Calculated properties

Calculations on a Ga atom (bonded to 5 O; 3.98 Å from the defect) at an O vacancy (charge +2; the missing O was bonded to 4 Zn; nearest metals Zn at 2.3 Å, Zn at 2.5 Å, Zn at 2.7 Å, Zn at 2.7 Å and Ga at 3.3 Å) in amorphous Ga-Zn oxide (Ga:Zn = 1:1) with HSE06 on r²SCAN geometries (remark: such values missed their lab check; a learned potential made the glass) yield a quadrupole coupling C_Q of ⁷¹Ga of 13.1 MHz.
Calculations on a Ga atom (bonded to 3 O; to 4 O without the defect; 1.77 Å from the defect) at an O vacancy (charge 0; the missing O was bonded to 3 Ga; nearest metals Ga at 1.5 Å, Ga at 1.8 Å, Ga at 2.4 Å, Zn at 3.2 Å and Ga at 3.5 Å) in amorphous gallium-zinc oxide (5:1 Ga:Zn) with LAK on r²SCAN geometries (remark: such values missed their lab check; a learned potential made the glass) yield a quadrupole coupling C_Q of ⁷¹Ga of 16.6 MHz.
With r2SCAN, we obtain for a Ga atom (bonded to 5 O; 3.51 Å from the defect) at an O vacancy (charge +2; the missing O was bonded to 3 Ga and 1 Zn; nearest metals Ga at 2.4 Å, Ga at 2.4 Å, Ga at 2.5 Å, Zn at 2.7 Å and Zn at 3.0 Å) in amorphous gallium-zinc oxide (2:1 Ga:Zn) (remark: such values missed their lab check; a learned potential made the glass; includes a lasting rearrangement of the glass) a quadrupole coupling C_Q of ⁷¹Ga of 14.0 MHz and a field-gradient asymmetry η of 0.55.
With HSE06 on r²SCAN geometries, we obtain for a Ga atom (bonded to 4 O; 2.07 Å from the defect) at an O vacancy (charge +2; the missing O was bonded to 3 Ga; nearest metals Ga at 1.9 Å, Ga at 2.1 Å, Ga at 2.4 Å, Ga at 3.5 Å and Ga at 3.5 Å) in amorphous Ga$_{2}$O$_{3}$ (a-Ga$_{2}$O$_{3}$) (remark: such values missed their lab check; a learned potential made the glass; the sign means little, as η is near 1) a quadrupole coupling C_Q of ⁷¹Ga of -14.3 MHz.